Calculated properties

- aqueous cleavage of the Si-N bond of Si(OSiH3)3-NHSiH3 (a cluster model of silicon oxynitride) by HO2⁻ (keeping its O-O bond), extra explicit waters: 3, etchant: 1 M, mechanism: associative: r2SCAN-D4/SMD//B3LYP-D4 (remark: this method missed its lab check; the change with temperature is unreliable; ωB97M-V's Si-N barriers are far below those from measured etch rates) log10 of the Eyring rate per bond in s⁻¹ (80 °C, 1 mol/L of etchant) 7.3
- hydrolytic splitting of the Ge–Ge bond of the Ge model cluster GeH(GeH3)(OH)-GeH3 in water with the help of NH3, extra explicit waters: 3, etchant: 1 M, mechanism: associative: LC-ωPBE-D3(BJ)/SMD//B3LYP-D4 (remark: this method missed its lab check; the change with temperature is unreliable; ωB97M-V's barriers for Ge and SiGe are far above those from measured etch rates) log10 of the Eyring rate per bond in s⁻¹ (80 °C, 1 mol/L of etchant) -6.3
- breaking of the Ge-O bond in a cluster model of GeO2, Ge(OH)3-OGe(OH)3, on reaction with H3PO4 in the aqueous phase, extra explicit waters: 6, etchant: 1 M, mechanism: associative: LC-ωPBE-D3(BJ)/SMD//B3LYP-D4 (remark: this method missed its lab check; the change with temperature is unreliable; B3LYP-D4 and ωB97M-V disagree, so the saddle may be misplaced) log10 of the Eyring rate per bond in s⁻¹ (80 °C, 1 mol/L of etchant) 4.6, log10 of the Eyring rate per bond in s⁻¹ (160 °C, 1 mol/L of etchant) 3.7